With r2SCAN on r2SCAN+rVV10 geometries, we obtain for a Ru atom (bonded to 4 O, and to 2 Al and 2 Ru of the surface) of intact adsorbed RuO4 on clean RuAl(110) surface (surface coverage 1.00 nm⁻²) (remark: partly dissociated, with a bond stretched by over 18%; at best metastable, as a reacted form is lower) a Bader charge of Ru (ground state) of 0.50 e, a Bader charge of Ru (with the core hole, counting its charge) of 0.27 e and an adsorbate's gain of Bader electrons with the core hole (which overstates the charge transfer) of 1.07.
With r2SCAN on r2SCAN+rVV10 geometries, we obtain for a surface Ru atom (bonded to 9 Ru, and to S of the adsorbate; 1.2 Å below the adsorbate-free surface's top heavy atom) beside intact adsorbed MeSH on Ru(0001) with one hcp-bound O atom per four top-layer Ru atoms (2×2 periodicity) (surface coverage 0.99 nm⁻²) a Bader charge of Ru (ground state) of 0.04 e and a Bader charge of Ru (with the core hole, counting its charge) of -0.26 e.